Simulation summary

AgCu2Sn (P-6m2), (11-20) surface, 6.1 Å film
functional: rev-vdW-DF2
remark: doubtful: the cells may differ in a second way, such as a distortion that only some of them made, so their differences needn't come from the stated change
density of states within about 0.2 eV of the Fermi level: 0.451 states/eV per atom

Ti3MoN2 (Imm2)
functional: r²SCAN
density of states within about 0.2 eV of the Fermi level: 0.664 states/eV per atom

RuCoNiSi6 (Imm2), (100)-oriented surface, 7.6-Å-thick slab
functional: LDA
density of states within about 0.2 eV of the Fermi level: 0.490 states/eV per atom

SnSi2CGe2 (Cm)
functional: LDA
density of states within about 0.2 eV of the Fermi level: 0.165 states/eV per atom

alpha′-CoFe, (110)-oriented surface, 4.0-Å-thick slab
functional: LDA
density of states within about 0.2 eV of the Fermi level: 0.689 states/eV per atom
spin polarisation near the Fermi level: -47.26 %
largest spin moment on one atom: 2.735 μB

Ti3O5 (Cmcm), (001) surface, 14.9 Å film
functional: GGA-PBE
density of states within about 0.2 eV of the Fermi level: 0.504 states/eV per atom
largest spin moment on one atom: 0.010 μB

SiC (Pmma), (100)-oriented surface, 6.0-Å-thick slab
functional: GGA-PBEsol
density of states within about 0.2 eV of the Fermi level: 0.202 states/eV per atom

LaNi2Si (R-3m), (11-20) surface, 4.0 Å film
functional: GGA-PBE
density of states within about 0.2 eV of the Fermi level: 0.958 states/eV per atom

InLiO (P4/mmm)
functional: GGA-PBE
density of states within about 0.2 eV of the Fermi level: 0.160 states/eV per atom

1T-IrTe2, two-dimensional structure, 1 monolayer
functional: LDA
density of states within about 0.2 eV of the Fermi level: 0.874 states/eV per atom

Li2Ga, thin film exposing the (010) face, approximately 9 Å thick, with Pd on the outermost Li sites
functional: GGA-PBE
density of states within about 0.2 eV of the Fermi level: 0.489 states/eV per atom

ThRhSi3 (I4mm), (100)-oriented surface, 4.2-Å-thick slab
functional: r²SCAN
remark: doubtful
density of states within about 0.2 eV of the Fermi level: 0.471 states/eV per atom

TaNbGa6 (Cmme), (110)-oriented surface, 4.6-Å-thick slab
functional: GGA-PBE
density of states within about 0.2 eV of the Fermi level: 0.635 states/eV per atom

NiZnSn2 (P-3m1)
functional: LDA
density of states within about 0.2 eV of the Fermi level: 0.390 states/eV per atom
mean Fermi velocity: 8.832 10⁵ m/s

Ta2AsP (P-6m2), (11-20)-oriented surface, 8.3-Å-thick slab
functional: AM05
density of states within about 0.2 eV of the Fermi level: 0.452 states/eV per atom

NbAsP, thin film exposing the (100) face, film thickness ~8 Å, plane indexed on the ordered lattice, Si replacing the outermost As atoms
functional: r²SCAN
density of states within about 0.2 eV of the Fermi level: 0.388 states/eV per atom